r2SCAN+rVV10 with HSE06 band edges predicts that P3̄m1 PtSe₂(0001) on a P2₁/c HfO₂(101̄) substrate (remark: this method failed a lab check: a barrier's change between two metals on one substrate) has an electron barrier of 3.34 eV and a hole barrier of 2.33 eV.
r2SCAN+rVV10 with HSE06 band edges gives Pm3̄m HoTl(110) on a Pnma La₂TiO₅(010) substrate (remark: this method failed a lab check: a barrier's change between two metals on one substrate; 4f levels left out) an electron barrier of 0.742 eV and a hole barrier of 4.35 eV.
r2SCAN+rVV10 with HSE06 band edges predicts that SnO₂(100) covered by Pd(001) has an electron barrier of 0.0861 eV.
r2SCAN+rVV10 with HSE06 band edges gives Pm3̄n V₃Si(100) on a Cmce Ba₅Sb₄(100) substrate (remark: this method failed a lab check: a barrier's change between two metals on one substrate) an electron barrier of 0.236 eV and a hole barrier of 0.478 eV.
r2SCAN+rVV10 with HSE06 band edges predicts that Cmcm ZrSi₂(021) on a R3̄ ZnPtF₆(123̄2) substrate, lattice match 2 (remark: this method failed a lab check: a barrier's change between two metals on one substrate) has an electron barrier of 1.03 eV and a hole barrier of 3.24 eV.
r2SCAN+rVV10 with HSE06 band edges gives B₂O₃(011̄1) covered by Tl(0001) an electron barrier of 2.40 eV.
r2SCAN+rVV10 with HSE06 band edges predicts that Zr(101̄0)/1L-TiS₃ (remark: the sheet didn't stay whole; this method failed a lab check: a barrier's change between two contacts, against spectra) has an electron barrier of -0.105 eV and a hole barrier of 1.22 eV.
r2SCAN+rVV10 with HSE06 band edges predicts that Pm3̄m RuAl(110) on a P6₃/mmc AgAlO₂(101̄0) substrate (remark: this method failed a lab check: a barrier's change between two metals on one substrate) has an electron barrier of 0.852 eV and a hole barrier of 2.02 eV.
r2SCAN+rVV10 with HSE06 band edges predicts that Pm3̄m TiRe(110) on a P4̄3m Cu₃VSe₄(110) substrate (remark: this method failed a lab check: a barrier's change between two metals on one substrate) has an electron barrier of 0.757 eV and a hole barrier of 0.940 eV.
r2SCAN+rVV10 with HSE06 band edges gives Cmcm ZrGe₂(010) on an Amm2 BaTiO₃(010) substrate (remark: this method failed a lab check: a barrier's change between two metals on one substrate) an electron barrier of 0.174 eV and a hole barrier of 3.34 eV.
r2SCAN+rVV10 with HSE06 band edges predicts that Pm-3m LuPd(100) on C2/c Y2MoO6(110) (remark: this method failed a lab check: a barrier's change between two metals on one substrate) has an electron barrier of 0.236 eV and a hole barrier of 3.09 eV.
r2SCAN+rVV10 with HSE06 band edges gives Cmcm LaRh(010) on a P2₁2₁2₁ BeO₂H₂(001) substrate (remark: this method failed a lab check: a barrier's change between two metals on one substrate) an electron barrier of 1.76 eV and a hole barrier of 5.85 eV.
r2SCAN+rVV10 with HSE06 band edges gives I4₁md TaP(103) on a Pmn2₁ Ag₃AsS₄(010) substrate, lattice match 2 (remark: this method failed a lab check: a barrier's change between two metals on one substrate) an electron barrier of 0.801 eV and a hole barrier of 0.788 eV.
r2SCAN+rVV10 with HSE06 band edges predicts that Cmcm NiB(010) on a Fm3̄m CaO(100) substrate (remark: this method failed a lab check: a barrier's change between two metals on one substrate) has an electron barrier of 2.79 eV and a hole barrier of 2.53 eV.
r2SCAN+rVV10 with HSE06 band edges predicts that PdTe₂/1L-ZrS₂ (remark: this method failed a lab check: a barrier's change between two contacts, against spectra) has an electron barrier of 0.298 eV and a hole barrier of 1.69 eV.
r2SCAN+rVV10 with HSE06 band edges predicts that Pt(100)/1L-GeSe (remark: the sheet didn't stay whole; this method failed a lab check: a barrier's change between two contacts, against spectra) has an electron barrier of 0.822 eV and a hole barrier of 1.05 eV.
r2SCAN+rVV10 with HSE06 band edges predicts that Fm3̄m Rh(110) on a P31c Si₃N₄(101̄0) substrate (remark: this method failed a lab check: a barrier's change between two metals on one substrate) has an electron barrier of 4.00 eV and a hole barrier of 2.15 eV.
r2SCAN+rVV10 with HSE06 band edges predicts that Pm3̄m LaPd₃(110) on a P2₁ Te₂O₅(001) substrate (remark: this method failed a lab check: a barrier's change between two metals on one substrate) has an electron barrier of 1.02 eV and a hole barrier of 2.32 eV.
r2SCAN+rVV10 with HSE06 band edges gives Im3̄m Fe(110) on a Fm3̄m Rb₂Se(110) substrate (remark: this method failed a lab check: a barrier's change between two metals on one substrate) an electron barrier of 0.184 eV and a hole barrier of 2.45 eV.
r2SCAN with hybrid band edges gives the 4H-SiC–Sc₀.₈Mg₀.₂O₁.₄ interface (remark: a learned potential made the glass; this method failed a lab check: barrier for electrons) an electron barrier of 0.642 eV.
r2SCAN+rVV10 with HSE06 band edges gives Fm3̄m ScAs(100) on a Pa3̄ RuS₂(100) substrate (remark: this method failed a lab check: a barrier's change between two metals on one substrate) an electron barrier of 0.317 eV and a hole barrier of 1.43 eV.
r2SCAN+rVV10 with HSE06 band edges predicts that Pt(111) on ZrO2(101) (tetragonal zirconia structure) has an electron barrier of 2.64 eV.
r2SCAN+rVV10 with HSE06 band edges predicts that Fm3̄m Ca(100) on a P4/nmm WO₃(001) substrate (remark: this method failed a lab check: a barrier's change between two metals on one substrate) has an electron barrier of -0.920 eV and a hole barrier of 2.58 eV.
r2SCAN+rVV10 with HSE06 band edges predicts that Fm3̄m Au(111) on an I4/mmm Ba₂ZrS₄(001) substrate (remark: this method failed a lab check: a barrier's change between two metals on one substrate) has an electron barrier of -0.148 eV and a hole barrier of 1.51 eV.